Computed values

HISS predicts that substitutional S on the O site in rutile SnO₂ (N↑ − N↓ equivalent to 0 μB at q = +6 and 1 μB at q = +5, higher-lying local minimum at q = +5) (remark: it has rearranged away from the named sites; one charge is never the lowest (negative U); the same atoms are lower as another defect; an unsure charge correction; one vibration describes it poorly; from an extrapolated curve; such values missed their lab check) has a SHR in charge state +5, from the geometry of charge state +6 of 110.

HISS predicts that F on As's site in zinc-blende GaAs (F-43m) (net spin 1 μB at charge +1 and 0 μB at charge 0) (remark: one charge is never the lowest (negative U); it has rearranged away from the named sites; one vibration describes it poorly; from an extrapolated curve; such values missed their lab check) has a SHR in charge state +1, from the geometry of charge state 0 of 93.